m-HfO<sub>2</sub> (101) slab in vacuum (P21/c, 7 cation layers), unpassivated by HSE06 on r2SCAN+rVV10 geometries (remark: not checked against measurements) → surface energy (mean of both faces) 1.70 J/m², energy relative to the bulk monoclinic (P21/c) phase 618.1 meV per cation, magnitude of the difference between its faces' vacuum levels 0.00 eV
a free-standing (011) film of 8 cation layers cut from monoclinic (P21/c) ZrO2, with 1 × (O replaced by 2 Cl) on each face per 38 Å² cell by LDA on r2SCAN+rVV10 geometries (remark: not checked against measurements) → surface energy (mean of both faces, relative to the crystal and free HCl and H2O at 0 K) 0.55 J/m², energy relative to the bulk monoclinic (P21/c) phase and free HCl and H2O at 0 K 163.6 meV per cation, energy change from the bare film (per O replaced by 2 Cl, taking up HCl and giving off H2O, negative if favorable) -2.690 eV, magnitude of the difference between its faces' vacuum levels 0.00 eV
m-Hf<sub>0.5</sub>Zr<sub>0.5</sub>O<sub>2</sub> (011) slab in vacuum (P21/c, 8 cation layers), alternating Hf and Zr planes, 1 O replaced by NH per 38 Å² cell on each surface by PBEsol on r2SCAN+rVV10 geometries (remark: not checked against measurements) → surface energy (mean of both faces, relative to the crystal and free NH3 and H2O at 0 K) 1.97 J/m², energy relative to the bulk monoclinic (P21/c) phase and free NH3 and H2O at 0 K 577.8 meV per cation, energy change from the bare film (per O replaced by NH, taking up NH3 and giving off H2O, negative if favorable) 0.965 eV